Calculated properties

Calculations on an O atom (bonded to 3 In; 3.71 Å from the defect) at interstitial H (charge -1; as a hydroxyl; nearest metals In at 2.3 Å, Zn at 2.4 Å, In at 2.5 Å, In at 2.7 Å and In at 2.9 Å) in a-InGaZnO (In:Ga:Zn = 10:1:1) with DFT-r2SCAN (remark: not checked against measurements; a learned potential made the glass; it may ionize in a larger cell; metals trap two of the electrons, and in HSE06 such forms are almost never as stable as charge +1; includes a lasting rearrangement of the glass; without the cell's charged background, about 0.2 eV higher per unit of positive charge; with the core hole its sign may differ) yield an initial-state contribution to the O 1s binding energy shift from the average over O atoms in the defect-free film of -0.33 eV and an O 1s binding energy shift in the initial-state approximation, relative to the same atom without the defect of -0.18 eV.
Calculations on an O atom (bonded to 3 Ga; 2.75 Å from the defect) at an O vacancy (charge 0; the missing O was bonded to 3 Ga; nearest metals Ga at 1.5 Å, Ga at 1.8 Å, Ga at 2.4 Å, Ga at 2.9 Å and In at 3.6 Å) in amorphous InGaO_x (In/Ga = 1/5) with DFT-r2SCAN (remark: not checked against measurements; a learned potential made the glass; with the core hole its sign may differ) yield an initial-state contribution to the O 1s binding energy shift from the average over O atoms in the defect-free film of 0.28 eV and an O 1s binding energy shift in the initial-state approximation, relative to the same atom without the defect of -0.03 eV.
With DFT-r2SCAN, we obtain for an O atom (bonded to 1 In and 3 Zn; 2.94 Å from the defect) at an O vacancy with one H 3.4 Å away (charge -1; as H on metal; the missing O was bonded to 3 In and 1 Zn; the metals nearest to the vacant site are In at 1.7 Å, Zn at 2.0 Å, Zn at 2.2 Å, Zn at 2.7 Å and Zn at 3.0 Å) in amorphous InZnO_x (In/Zn = 1/3) (remark: not checked against measurements; a learned potential made the glass; it may ionize in a larger cell; metals trap two of the electrons, and in HSE06 such forms are almost never as stable as charge +1; without the cell's charged background, about 0.2 eV higher per unit of positive charge; with the core hole its sign may differ) an initial-state contribution to the O 1s binding energy shift from the average over O atoms in the defect-free film of -0.11 eV and an O 1s binding energy shift in the initial-state approximation, relative to the same atom without the defect of -0.13 eV.
Calculations on an O atom (bonded to 3 In and 1 Ga; 3.70 Å from the defect) at interstitial H (charge -1; as H on metal; nearest metals In at 1.8 Å, Ga at 2.5 Å, Ga at 2.8 Å, Ga at 2.9 Å and Ga at 3.0 Å) in amorphous InGaO_x (In/Ga = 2/1) with DFT-r2SCAN (remark: not checked against measurements; a learned potential made the glass; usually not the lowest form at this charge; includes a lasting rearrangement of the glass; without the cell's charged background, about 0.2 eV higher per unit of positive charge; with the core hole its sign may differ) yield an initial-state contribution to the O 1s binding energy shift from the average over O atoms in the defect-free film of 0.22 eV and an O 1s binding energy shift in the initial-state approximation, relative to the same atom without the defect of -0.10 eV.
With DFT-r2SCAN, we obtain for an O atom (bonded to 2 Ga and 1 Zn; 3.06 Å from the defect) at interstitial H (charge -1; as a hydroxyl; nearest metals Ga at 2.5 Å, Zn at 2.5 Å, Ga at 2.5 Å, Ga at 2.7 Å and Ga at 2.8 Å) in amorphous GaZnO_x (Ga/Zn = 2/1) (remark: not checked against measurements; a learned potential made the glass; metals trap two of the electrons; without the cell's charged background, about 0.2 eV higher per unit of positive charge; with the core hole its sign may differ) an initial-state contribution to the O 1s binding energy shift from the average over O atoms in the defect-free film of 0.05 eV and an O 1s binding energy shift in the initial-state approximation, relative to the same atom without the defect of -0.22 eV.
With DFT-r2SCAN, we obtain for an O atom (bonded to 2 In and 1 Ga; to 4 In without the defect; 2.30 Å from the defect) at an O vacancy with one H 2.3 Å away (charge -1; as H on metal; the missing O was bonded to 4 In; the metals nearest to the vacant site are Ga at 1.6 Å, In at 2.2 Å, In at 2.3 Å, In at 2.6 Å and In at 3.7 Å) in amorphous In-Ga oxide (In:Ga = 3:1) (remark: not checked against measurements; a learned potential made the glass; it may ionize in a larger cell; metals trap two of the electrons, and in HSE06 such forms are almost never as stable as charge +1; without the cell's charged background, about 0.2 eV higher per unit of positive charge; with the core hole its sign may differ) an initial-state contribution to the O 1s binding energy shift from the average over O atoms in the defect-free film of -0.29 eV and an O 1s binding energy shift in the initial-state approximation, relative to the same atom without the defect of -0.14 eV.
With DFT-r2SCAN, we obtain for an O atom (bonded to 2 In, 1 Ga and 1 Zn; 2.81 Å from the defect) at an O vacancy holding one H (charge -1; as H on metal; the missing O was bonded to 1 In, 1 Ga and 1 Zn; nearest metals Ga at 1.7 Å, In at 2.2 Å, Zn at 2.4 Å, Zn at 3.1 Å and Zn at 3.2 Å) in a-InGaZnO (In:Ga:Zn = 1:1:2) (remark: not checked against measurements; a learned potential made the glass; it may ionize in a larger cell; metals trap two of the electrons, and in HSE06 such forms are almost never as stable as charge +1; without the cell's charged background, about 0.2 eV higher per unit of positive charge; with the core hole its sign may differ) an initial-state contribution to the O 1s binding energy shift from the average over O atoms in the defect-free film of 0.20 eV and an O 1s binding energy shift in the initial-state approximation, relative to the same atom without the defect of -0.06 eV.
Calculations on an O atom (bonded to 1 In, 1 Ga and 2 Zn; 3.86 Å from the defect) at interstitial H (charge +1; as a hydroxyl; nearest metals Ga at 2.3 Å, Zn at 2.4 Å, Zn at 2.5 Å, Zn at 2.7 Å and Ga at 2.9 Å) in a-InGaZnO (In:Ga:Zn = 1:3:2) with DFT-r2SCAN (remark: not checked against measurements; a learned potential made the glass; includes a lasting rearrangement of the glass; without the cell's charged background, about 0.2 eV higher per unit of positive charge; with the core hole its sign may differ) yield an initial-state contribution to the O 1s binding energy shift from the average over O atoms in the defect-free film of 0.03 eV and an O 1s binding energy shift in the initial-state approximation, relative to the same atom without the defect of 0.02 eV.
Calculations on an O atom (bonded to 1 In and 2 Ga; 3.12 Å from the defect) at an O vacancy holding two H (charge +2; as one H on metal and a hydroxyl; the missing O was bonded to 2 In and 1 Ga; nearest metals Ga at 1.9 Å, In at 2.7 Å, Ga at 3.0 Å, Ga at 3.2 Å and In at 3.4 Å) in amorphous InGaO_x (In/Ga = 1/2) with DFT-r2SCAN (remark: not checked against measurements; a learned potential made the glass; without the cell's charged background, about 0.2 eV higher per unit of positive charge; with the core hole its sign may differ) yield an initial-state contribution to the O 1s binding energy shift from the average over O atoms in the defect-free film of 0.40 eV and an O 1s binding energy shift in the initial-state approximation, relative to the same atom without the defect of -0.17 eV.
With DFT-r2SCAN, we obtain for an O atom (bonded to 2 In, 1 Ga and 1 Zn; 3.08 Å from the defect) at an O vacancy holding one H (charge -1; as H on metal; the missing O was bonded to 3 In; nearest metals In at 1.7 Å, In at 1.7 Å, In at 2.2 Å, Zn at 3.1 Å and Zn at 3.3 Å) in low-density a-InGaZnO4 (ρ = 4.75 g/cm³) (remark: not checked against measurements; a learned potential made the glass; it may ionize in a larger cell; metals trap two of the electrons, and in HSE06 such forms are almost never as stable as charge +1; without the cell's charged background, about 0.2 eV higher per unit of positive charge; with the core hole its sign may differ) an initial-state contribution to the O 1s binding energy shift from the average over O atoms in the defect-free film of 0.11 eV and an O 1s binding energy shift in the initial-state approximation, relative to the same atom without the defect of 0.15 eV.
Calculations on an O atom (bonded to 1 Ga and 2 Zn; 3.41 Å from the defect) at an O vacancy (charge 0; the missing O was bonded to 3 Ga; nearest metals Ga at 1.2 Å, Ga at 1.7 Å, Ga at 3.0 Å, Zn at 3.1 Å and Ga at 3.5 Å) in amorphous In-Ga-Zn oxide (In:Ga:Zn = 1:4:1) with DFT-r2SCAN (remark: not checked against measurements; a learned potential made the glass; with the core hole its sign may differ) yield an initial-state contribution to the O 1s binding energy shift from the average over O atoms in the defect-free film of -0.39 eV and an O 1s binding energy shift in the initial-state approximation, relative to the same atom without the defect of -0.02 eV.
With DFT-r2SCAN, we obtain for an O atom (bonded to 2 In and 2 Ga; 2.77 Å from the defect) at an O vacancy holding two H (charge +2; as one H on metal and a hydroxyl; the missing O was bonded to 1 In and 2 Ga; nearest metals Ga at 1.9 Å, Ga at 2.2 Å, In at 2.8 Å, In at 3.4 Å and In at 3.5 Å) in a-InGaZnO (In:Ga:Zn = 3:1:1) (remark: not checked against measurements; a learned potential made the glass; without the cell's charged background, about 0.2 eV higher per unit of positive charge; with the core hole its sign may differ) an initial-state contribution to the O 1s binding energy shift from the average over O atoms in the defect-free film of 0.63 eV and an O 1s binding energy shift in the initial-state approximation, relative to the same atom without the defect of 0.29 eV.
Calculations on an O atom (bonded to 3 Ga; 3.89 Å from the defect) at an O vacancy (charge +2; the missing O was bonded to 3 Ga; nearest metals Ga at 2.0 Å, Ga at 2.2 Å, Ga at 2.2 Å, Ga at 3.1 Å and Ga at 3.6 Å) in amorphous GaZnO_x (Ga/Zn = 5/1) with DFT-r2SCAN (remark: not checked against measurements; a learned potential made the glass; without the cell's charged background, about 0.2 eV higher per unit of positive charge; with the core hole its sign may differ) yield an initial-state contribution to the O 1s binding energy shift from the average over O atoms in the defect-free film of 0.23 eV and an O 1s binding energy shift in the initial-state approximation, relative to the same atom without the defect of 0.20 eV.
With DFT-r2SCAN, we obtain for an O atom (bonded to 2 In and 2 Ga; to 2 In and 1 Ga without the defect; 3.39 Å from the defect) at an O vacancy (charge +2; the missing O was bonded to 1 In and 2 Ga; nearest metals Ga at 1.8 Å, In at 1.9 Å, Ga at 2.9 Å, Ga at 3.2 Å and In at 3.7 Å) in amorphous InGaO_x (In/Ga = 1/1) (remark: not checked against measurements; a learned potential made the glass; without the cell's charged background, about 0.2 eV higher per unit of positive charge; with the core hole its sign may differ) an initial-state contribution to the O 1s binding energy shift from the average over O atoms in the defect-free film of 0.57 eV and an O 1s binding energy shift in the initial-state approximation, relative to the same atom without the defect of 0.57 eV.
Calculations on an O atom (bonded to 3 Zn; 2.73 Å from the defect) at an O vacancy with one H 2.6 Å away (charge -1; as H on metal; the missing O was bonded to 1 Ga and 2 Zn; the metals nearest to the vacant site are Zn at 1.4 Å, Zn at 1.5 Å, Zn at 1.8 Å, Ga at 2.5 Å and Zn at 2.9 Å) in amorphous GaZnO_x (Ga/Zn = 1/5) with DFT-r2SCAN (remark: not checked against measurements; a learned potential made the glass; it may ionize in a larger cell; metals trap two of the electrons, and in HSE06 such forms are almost never as stable as charge +1; without the cell's charged background, about 0.2 eV higher per unit of positive charge; with the core hole its sign may differ) yield an initial-state contribution to the O 1s binding energy shift from the average over O atoms in the defect-free film of -0.62 eV and an O 1s binding energy shift in the initial-state approximation, relative to the same atom without the defect of -0.21 eV.
With DFT-r2SCAN, we obtain for an O atom (bonded to 3 Ga; 2.55 Å from the defect) at interstitial H (charge +1; as a hydroxyl; nearest metals Ga at 2.4 Å, Ga at 2.7 Å, Ga at 3.1 Å, Ga at 3.3 Å and Ga at 3.3 Å) in Ga2O3 in the amorphous phase (remark: not checked against measurements; a learned potential made the glass; without the cell's charged background, about 0.2 eV higher per unit of positive charge; with the core hole its sign may differ) an initial-state contribution to the O 1s binding energy shift from the average over O atoms in the defect-free film of 0.09 eV and an O 1s binding energy shift in the initial-state approximation, relative to the same atom without the defect of 0.21 eV.
Calculations on an O atom (bonded to 4 In; 2.83 Å from the defect) at interstitial H (charge +1; as a hydroxyl; nearest metals Zn at 2.4 Å, In at 2.6 Å, In at 2.8 Å, In at 2.8 Å and In at 3.4 Å) in amorphous InZnO_x (In/Zn = 2/1) with DFT-r2SCAN (remark: not checked against measurements; a learned potential made the glass; includes a lasting rearrangement of the glass; without the cell's charged background, about 0.2 eV higher per unit of positive charge; with the core hole its sign may differ) yield an initial-state contribution to the O 1s binding energy shift from the average over O atoms in the defect-free film of 0.56 eV and an O 1s binding energy shift in the initial-state approximation, relative to the same atom without the defect of -0.12 eV.
Calculations on an O atom (bonded to 1 In and 4 Zn; to 1 In and 3 Zn without the defect; 2.85 Å from the defect) at an O vacancy (charge +2; the missing O was bonded to 1 In and 3 Zn; nearest metals Zn at 1.9 Å, Zn at 2.3 Å, In at 2.3 Å, Zn at 2.6 Å and Zn at 2.9 Å) in amorphous InZnO_x (In/Zn = 1/2) with DFT-r2SCAN (remark: not checked against measurements; a learned potential made the glass; without the cell's charged background, about 0.2 eV higher per unit of positive charge; with the core hole its sign may differ) yield an initial-state contribution to the O 1s binding energy shift from the average over O atoms in the defect-free film of -0.39 eV and an O 1s binding energy shift in the initial-state approximation, relative to the same atom without the defect of 0.08 eV.
With DFT-r2SCAN, we obtain for an O atom (bonded to 1 Ga and 2 Zn; 3.69 Å from the defect) at interstitial H (charge +1; as a hydroxyl; nearest metals Ga at 2.5 Å, Zn at 2.6 Å, In at 3.0 Å, Zn at 3.0 Å and Zn at 3.1 Å) in a-InGaZnO (In:Ga:Zn = 1:3:6) (remark: not checked against measurements; a learned potential made the glass; without the cell's charged background, about 0.2 eV higher per unit of positive charge; with the core hole its sign may differ) an initial-state contribution to the O 1s binding energy shift from the average over O atoms in the defect-free film of -0.17 eV and an O 1s binding energy shift in the initial-state approximation, relative to the same atom without the defect of 0.27 eV.
With DFT-r2SCAN, we obtain for an O atom (bonded to 3 In; 3.71 Å from the defect) at interstitial H (charge -1; as a hydroxyl; nearest metals Zn at 2.6 Å, Zn at 2.6 Å, In at 2.7 Å, In at 2.7 Å and Zn at 3.0 Å) in amorphous InZnO_x (In/Zn = 1/1) (remark: not checked against measurements; a learned potential made the glass; it may ionize in a larger cell; metals trap two of the electrons, and in HSE06 such forms are almost never as stable as charge +1; includes a lasting rearrangement of the glass; without the cell's charged background, about 0.2 eV higher per unit of positive charge; with the core hole its sign may differ) an initial-state contribution to the O 1s binding energy shift from the average over O atoms in the defect-free film of -0.38 eV and an O 1s binding energy shift in the initial-state approximation, relative to the same atom without the defect of -0.31 eV.
With DFT-r2SCAN, we obtain for an O atom (bonded to 3 In; 3.96 Å from the defect) at interstitial H (charge -1; as H on metal; nearest metals Ga at 1.5 Å, In at 2.3 Å, Ga at 3.4 Å, Ga at 3.7 Å and Zn at 3.8 Å) in a-InGaZnO (In:Ga:Zn = 3:2:1) (remark: not checked against measurements; a learned potential made the glass; usually not the lowest form at this charge; includes a lasting rearrangement of the glass; without the cell's charged background, about 0.2 eV higher per unit of positive charge; with the core hole its sign may differ) an initial-state contribution to the O 1s binding energy shift from the average over O atoms in the defect-free film of -0.22 eV and an O 1s binding energy shift in the initial-state approximation, relative to the same atom without the defect of 0.00 eV.
Calculations on an O atom (bonded to 2 In and 2 Zn; to 2 In and 1 Zn without the defect; 3.90 Å from the defect) at interstitial H (charge -1; as a hydroxyl; nearest metals In at 2.6 Å, In at 2.7 Å, Ga at 2.7 Å, In at 2.8 Å and In at 3.0 Å) in a-InGaZnO (In:Ga:Zn = 2:1:2) with DFT-r2SCAN (remark: not checked against measurements; a learned potential made the glass; it may ionize in a larger cell; metals trap two of the electrons, and in HSE06 such forms are almost never as stable as charge +1; includes a lasting rearrangement of the glass; without the cell's charged background, about 0.2 eV higher per unit of positive charge; with the core hole its sign may differ) yield an initial-state contribution to the O 1s binding energy shift from the average over O atoms in the defect-free film of 0.00 eV and an O 1s binding energy shift in the initial-state approximation, relative to the same atom without the defect of 0.47 eV.
Calculations on an O atom (bonded to 1 In, 1 Ga and 2 Zn; 2.63 Å from the defect) at an O vacancy (charge 0; the missing O was bonded to 2 In and 1 Ga; nearest metals Zn at 1.5 Å, Ga at 1.8 Å, In at 2.2 Å, In at 2.4 Å and In at 3.7 Å) in a-InGaZnO (In:Ga:Zn = 1:2:1) with DFT-r2SCAN (remark: not checked against measurements; a learned potential made the glass; with the core hole its sign may differ) yield an initial-state contribution to the O 1s binding energy shift from the average over O atoms in the defect-free film of 0.41 eV and an O 1s binding energy shift in the initial-state approximation, relative to the same atom without the defect of -0.03 eV.
With DFT-r2SCAN, we obtain for an O atom (bonded to 1 In and 3 Zn; 3.09 Å from the defect) at interstitial H (charge -1; as a hydroxyl; nearest metals Zn at 2.5 Å, Zn at 2.5 Å, Zn at 2.5 Å, Zn at 2.6 Å and Zn at 3.1 Å) in amorphous InZnO_x (In/Zn = 1/5) (remark: not checked against measurements; a learned potential made the glass; it may ionize in a larger cell; metals trap two of the electrons, and in HSE06 such forms are almost never as stable as charge +1; without the cell's charged background, about 0.2 eV higher per unit of positive charge; with the core hole its sign may differ) an initial-state contribution to the O 1s binding energy shift from the average over O atoms in the defect-free film of 0.03 eV and an O 1s binding energy shift in the initial-state approximation, relative to the same atom without the defect of -0.10 eV.
With DFT-r2SCAN, we obtain for an O atom (bonded to 3 In; 3.37 Å from the defect) at an O vacancy (charge 0; the missing O was bonded to 2 In and 2 Zn; nearest metals In at 1.6 Å, Zn at 1.9 Å, In at 2.2 Å, Zn at 2.7 Å and In at 3.8 Å) in amorphous InZnO_x (In/Zn = 5/1) (remark: not checked against measurements; a learned potential made the glass; it may ionize in a larger cell; with the core hole its sign may differ) an initial-state contribution to the O 1s binding energy shift from the average over O atoms in the defect-free film of -0.39 eV and an O 1s binding energy shift in the initial-state approximation, relative to the same atom without the defect of 0.03 eV.
Calculations on an O atom (bonded to 3 In and 1 Zn; 2.77 Å from the defect) at an O vacancy (charge 0; the missing O was bonded to 4 In; nearest metals In at 1.8 Å, In at 2.1 Å, In at 2.2 Å, In at 2.8 Å and In at 3.5 Å) in a-InGaZnO (In:Ga:Zn = 4:1:1) with DFT-r2SCAN (remark: not checked against measurements; a learned potential made the glass; includes a lasting rearrangement of the glass; with the core hole its sign may differ) yield an initial-state contribution to the O 1s binding energy shift from the average over O atoms in the defect-free film of 0.33 eV and an O 1s binding energy shift in the initial-state approximation, relative to the same atom without the defect of -0.05 eV.
With DFT-r2SCAN, we obtain for an O atom (bonded to 1 In and 3 Zn; 3.52 Å from the defect) at an O vacancy holding two H (charge +2; as one H on metal and a hydroxyl; the missing O was bonded to 2 In and 2 Zn; nearest metals In at 1.9 Å, Zn at 2.1 Å, Zn at 2.2 Å, Ga at 3.1 Å and In at 3.2 Å) in amorphous In-Ga-Zn oxide (In:Ga:Zn = 1:1:4) (remark: not checked against measurements; a learned potential made the glass; without the cell's charged background, about 0.2 eV higher per unit of positive charge; with the core hole its sign may differ) an initial-state contribution to the O 1s binding energy shift from the average over O atoms in the defect-free film of -0.03 eV and an O 1s binding energy shift in the initial-state approximation, relative to the same atom without the defect of 0.29 eV.
Calculations on an O atom (neighbours Ga at 1.85 Å (which has 4 O), Zn at 2.08 Å (4 O), Zn at 2.15 Å (4 O), In at 2.17 Å (6 O); 2.29 Å from the defect) at an O vacancy holding one H (charge +1; as H on metal; the missing O was bonded to 1 Ga and 2 Zn; nearest metals Ga at 1.8 Å, Zn at 1.9 Å, Zn at 2.1 Å, Zn at 2.9 Å and Ga at 3.3 Å) in a-InGaZnO (In:Ga:Zn = 2:1:3) with DFT-r2SCAN (remark: not checked against measurements; a learned potential made the glass; without the cell's charged background, about 0.2 eV higher per unit of positive charge; with the core hole its sign may differ) yield an initial-state contribution to the O 1s binding energy shift from the average over O atoms in the defect-free film of 0.23 eV and an O 1s binding energy shift in the initial-state approximation, relative to the same atom without the defect of 0.60 eV.
With DFT-r2SCAN, we obtain for an O atom (bonded to 2 In and 1 Ga; 3.23 Å from the defect) at an O vacancy (charge +2; the missing O was bonded to 2 In and 2 Ga; nearest metals Ga at 2.1 Å, In at 2.3 Å, Ga at 2.4 Å, In at 2.7 Å and Ga at 3.3 Å) in a-InGaZnO (In:Ga:Zn = 2:3:1) (remark: not checked against measurements; a learned potential made the glass; without the cell's charged background, about 0.2 eV higher per unit of positive charge; with the core hole its sign may differ) an initial-state contribution to the O 1s binding energy shift from the average over O atoms in the defect-free film of 0.54 eV and an O 1s binding energy shift in the initial-state approximation, relative to the same atom without the defect of 0.23 eV.